Simulation summary

Compound  Method  Remark  log10 of the reverse rate constant in s⁻¹ at 300 °C, per site at unit coverages
CH2C* → CH2* + C* on Ni/Si-terminated NiSi(111)  harmonic transition-state theory on rev-vdW-DF2  this method missed its lab check on barriers; the surface itself rearranges; the saddle has no imaginary mode on a rigid slab  -3.0